| Compound | Space group | Case | Theory | Remark | Result |
|---|---|---|---|---|---|
| Pb2(HF2)(PF6)F2 | No. 2 | - | r2SCAN+rVV10 | - | Vzz(Pb) -16.9 ×10²¹ V/m²; Pb-site field-gradient asymmetry parameter 0.76; Vzz(P) -0.159 ×10²¹ V/m²; P-site field-gradient asymmetry parameter 0.87; Vzz(H) 0.88 ×10²¹ V/m²; H-site field-gradient asymmetry parameter 0.23 |
| Sr2Ga3Ge | No. 25 | - | r2SCAN | metallic, and in good metals electrons carry most of the heat | B/G 1.17; vl 4.65 km/s; transverse wave speed cT 2.93 km/s; Debye sound velocity vD 3.23 km/s; θD 328 K; κ_min 0.68 W m⁻¹ K⁻¹ |
| UAu2Sn | No. 139 | - | r2SCAN | - | unscreened plasma frequency 3.61 eV; Fermi velocity vF (rms) 5.29 ×10⁵ m/s; ρ0λ product 21.5 ×10⁻¹⁶ Ω m²; min. plasma freq. 3.02 eV; largest principal value of ωp 3.87 eV; resistivity–mean free path product along the best axis 19.0 ×10⁻¹⁶ Ω m² |
| Sr2Au4Zn3In | No. 115 | - | r2SCAN | - | ⟨V_Bader⟩(Sr) 19.4 Å3; ⟨V_Bader⟩(Au) 28.2 Å3; ⟨V_Bader⟩(Zn) 16.1 Å3; ⟨V_Bader⟩(In) 22.1 Å3 |
| TlNdMo2O8 | P4/nnc | - | HSE06 | 4f levels left out | calculated smallest direct gap 4.62 eV; calculated E_gap with SO coupling 4.55 eV; calculated minimum vertical band gap in the presence of SOC 4.57 eV |
| Gd(SO4)(OH) | No. 14 | - | r2SCAN | - | TCW -2.0 K |
| C12H18S6 | No. 148 | - | r2SCAN+rVV10 | - | calculated smallest direct gap 3.66 eV |
| AgNpCl6 | No. 148 | - | r2SCAN+rVV10 | - | silver site moment -0.07 Bohr magnetons; neptunium site moment 2.24 Bohr magnetons; chlorine site moment -0.06 Bohr magnetons |
| Ta2PtAl3 | No. 166 | - | r2SCAN | - | average partial charge on tantalum by Bader partitioning 0.46 e; average partial charge on platinum by Bader partitioning -4.59 e; average partial charge on aluminum by Bader partitioning 1.23 e |
| NaLiTlBr3 | P21/m | - | r2SCAN+rVV10 | - | me* 0.63 m_e |
| CsBaPO4 | Pnma | - | r2SCAN | - | unsigned quadrupole coupling constant (QCC) of Ba 56.5 MHz; maximum barium nuclear quadrupole resonance (NQR) frequency 29.1 MHz; Vzz(P) 0.187 ×10²¹ V/m²; P-site field-gradient asymmetry parameter 0.44 |
| Sc3Mg12Ag | P4/mmm | - | r2SCAN | - | distance between the nearest magnesium and silver atoms 2.97 Å; closest Mg–Mg contact distance 2.97 Å; distance between the nearest scandium and magnesium atoms 3.17 Å |
| Ba2Au3ZnIn4 | No. 115 | - | r2SCAN | - | occupation n_5s per In atom 1.5; DOS-weighted average of E − EF over occupied In 5s states -5.37 eV; occupation n_5p per In atom 2.6; DOS-weighted average of E − EF over occupied In 5p states -2.48 eV |
| SrPtSb | No. 109 | - | r2SCAN+rVV10 | - | DOS at the Fermi level 0.35 per eV per atom |
| C22H17As | No. 4 | - | r2SCAN+rVV10 | - | hole effective mass mh* at 9° to the [101] axis 8.9 m_e; b-axis hole effective mass 33 m_e |
| LaPtGe | No. 44 | - | r2SCAN | - | volume-specific absorption cross-section σ_abs/V of a small sphere in H₂O (400–700 nm) 12 μm²/μm³; volume-specific absorption cross-section σ_abs/V of a small sphere in H₂O (700–1350 nm) 5.4 μm²/μm³ |
| Y2Rh4AlGe3 | P-4m2 | - | r2SCAN | - | DOS at the Fermi level 0.74 per eV per atom |
| Pt2ZnSi2 | No. 12 | - | r2SCAN | - | ⟨V_Bader⟩(Pt) 21.4 Å3; ⟨V_Bader⟩(Zn) 13.4 Å3; ⟨V_Bader⟩(Si) 12.0 Å3 |
| Ta7Mo | No. 47 | - | r2SCAN | - | reflectivity for light of wavelength 450 nm 47 %; reflectivity for light of wavelength 550 nm 44 %; reflectivity for light of wavelength 633 nm 49 %; reflectivity for light of wavelength 650 nm 52 % |
| VMoRu2 | No. 123 | 99Ru Mössbauer resonance | r2SCAN | - | δ(Ru) relative to metallic Ru 0.08 mm/s; ruthenium nuclear quadrupole coupling e²Qq -0.01 mm/s; Vzz(Ru) -0.125 ×10²¹ V/m²; Ru-site field-gradient asymmetry parameter 0.00 |
| K2Pt(IO3)6 | No. 148 | - | GW (G0W0@r2SCAN) | - | calculated smallest direct gap 4.51 eV; Z factor at the valence band edge 0.75; quasiparticle weight at the conduction band minimum 0.77; calculated E_gap with SO coupling 4.34 eV; calculated minimum vertical band gap in the presence of SOC 4.38 eV |
| AgMgF4 | No. 14 | - | r2SCAN | - | highest spin moment in any atom-centred sphere 0.57 Bohr magnetons; energy by which the best altermagnetic configuration is favored over the best non-altermagnetic one -1.6 meV per magnetic atom |
| MgMnNiRh | No. 216 | - | r2SCAN | - | distance between the nearest magnesium and nickel atoms 2.61 Å; distance between the nearest manganese and nickel atoms 2.61 Å; distance between the nearest manganese and rhodium atoms 2.61 Å |
| CsHg2VBr8 | P-1 | - | r2SCAN+rVV10 | - | highest spin moment in any atom-centred sphere 1.79 Bohr magnetons |